DFT results

1. amorphous InZnO_x (In/Zn = 2/1), Zn atom (bonded to 4 O at 1.93 to 2.01 Å), defect-free, melt-quenched sample 5: r2SCAN with semicore states (remark: such values missed their lab check; a learned potential made the glass; the sign means little, as η is near 1) QCC C_Q for Zn-67 -14.7 MHz
2. amorphous Ga-Zn oxide (Ga:Zn = 1:1), Zn atom (bonded to 4 O; 3.93 Å from the defect) at an O vacancy holding one H (charge +1; as H on metal; the missing O was bonded to 1 Ga and 2 Zn; nearest metals Zn at 1.6 Å, Zn at 1.9 Å, Ga at 2.8 Å, Ga at 3.2 Å and Ga at 3.4 Å): r²SCAN (remark: such values missed their lab check; a learned potential made the glass; includes a lasting rearrangement of the glass) QCC C_Q for Zn-67 24.3 MHz, quadrupolar asymmetry 0.68
3. amorphous multicomponent oxide with In, Ga and Zn cations in a mole ratio of 4:1:1, Zn atom (with a share of the trapped electrons; neighbours O at 1.98, 2.04 and 2.05 Å; nearest metal Ga at 2.44 Å; 3.76 Å from the defect) at interstitial H (charge -1; as a hydroxyl; nearest metals Zn at 2.4 Å, In at 2.7 Å, In at 3.1 Å, Ga at 3.1 Å and Ga at 3.2 Å): HSE06 on r2SCAN geometries (remark: such values missed their lab check; a learned potential made the glass; it may ionize in a larger cell; metals trap two of the electrons, and in HSE06 such forms are almost never as stable as charge +1; includes a lasting rearrangement of the glass) QCC C_Q for Zn-67 17.2 MHz, quadrupolar asymmetry 0.35
4. low-density a-InGaZnO$_{4}$ (ρ = 5.24 g/cm³), Zn atom (bonded to 4 O and 1 H; to 4 O without the defect; 1.77 Å from the defect) at an O vacancy with one H 2.6 Å away (charge -1; as H on metal; the missing O was bonded to 2 In and 2 Zn; the metals nearest to the vacant site are In at 1.6 Å, In at 2.0 Å, Zn at 2.2 Å, Zn at 2.3 Å and Ga at 3.4 Å): LAK on r2SCAN geometries (remark: such values missed their lab check; a learned potential made the glass; metals trap two of the electrons, and in HSE06 such forms are almost never as stable as charge +1) QCC C_Q for Zn-67 31.6 MHz